Simulation summary

| compound | system | theory | remark | C_Q(¹⁷O) [MHz] | quadrupolar asymmetry |
|---|---|---|---|---|---|
| non-crystalline InGaZnO₄ formed by cooling at 270 kelvin per picosecond | O atom (bonded to 2 In and 2 Ga; 3.11 Å from the defect) at an O vacancy (charge +2; the missing O was bonded to 1 In, 1 Ga and 2 Zn; nearest metals Zn at 1.6 Å, In at 2.3 Å, Zn at 2.3 Å, Ga at 2.7 Å and In at 3.4 Å) | DFT (r2SCAN) | such values missed their lab check; a learned potential made the glass; the sign means little, as η is near 1 | 1.83 | 0.92 |